Simulation summary

ZnS2C2O6F6 in R-3, No. 148 by HSE06+D3 => average volume per atom 13.0 Å³/atom
Ti2TaSi6 in C222, No. 21, neutral Ta antisite on the Ti site (TaTi), supercell size: 36 atoms, reference: pure elements by HSE06 (remark: doubtful: it includes the strain energy of another functional's geometry) => formation energy -0.05 eV
Ge7S2SeTe4 in Cm, No. 8, neutral S vacancy defect (VS) (site 1 of 2), cell size N_atoms = 42 by HSE06 => calculated gap between the highest occupied and lowest unoccupied levels 0.074 eV
Ca2CuO3 in Immm, Na substituting for Ca, 1 in 10 by r²SCAN => ΔE_sub 3.00 eV
Ru2PtAl3 in Cmmm, No. 65, neutral Ru vacancy defect (VRu), supercell size: 24 atoms, reference: pure elements by HSE06 (remark: doubtful: it includes the strain energy of another functional's geometry) => formation energy 2.73 eV
cotunnite hafnia in Pnma, No. 62, As dopant on an O site (AsO) (3-fold site), sublattice concentration 1/16 by rMS-RPBEl => net spin magnetic moment per cell 0.998 μ_B, maximum local spin moment 0.289 μ_B
Ti5Se4 in I4/m, No. 87 by GGA-PBEsol => average volume per atom 17.5 Å³/atom
MgZr2 in C2/m, No. 12 by r²SCAN+SOC => density of states N(E) averaged over approximately E_F ± 0.4 eV 0.748 states/eV per atom
Mg2Zn3S4Se in Cm, neutral Zn vacancy (next to 4 S), 30-atom cell, from the pure elements by GGA-PBEsol (remark: doubtful) => formation energy 4.38 eV
Ti5In6 in Immm, No. 71 by r²SCAN+D3(BJ) => density of states N(E) averaged over approximately E_F ± 0.4 eV 0.728 states/eV per atom
Mg3TiNi4 in P4/mmm, No. 123, Fe dopant on a Ni site (FeNi) (9-fold site), sublattice concentration 1/16 by HSE06 => density of states N(E) averaged over approximately E_F ± 0.4 eV 0.395 states/eV per atom
TaPd2Cu in P4/mmm, No. 123, (110) surface, thickness t = 4.0 Å by r²SCAN+SOC => density of states N(E) averaged over approximately E_F ± 0.2 eV 0.852 states/eV per atom
Sc6FeSe2 in P-62m, No. 189 by r²SCAN => heat of formation -0.78 eV atom⁻¹
CdMnBr4 in R-3m, No. 166, neutral interstitial H (H_i), cell size N_atoms = 24 by LDA => net spin magnetic moment per cell 19 μ_B, maximum local spin moment 4.334 μ_B
Bi2O2Te in I4/mmm, Se substituting for Te, 1 in 5 by r²SCAN => lattice parameter a 3.972 Å, lattice parameter c 12.70 Å, average bond length at the dopant site (22 nearest neighbors) 3.712 Å, atomic volume change ΔΩ/Ω_0 -1.540 %
Rb2LaBiSe4 in P2/m, No. 10, Ge dopant on a Bi site (GeBi), sublattice concentration 1/4 by MACE-MPA-0 (machine-learned potential) => ΔE_sub 1.35 eV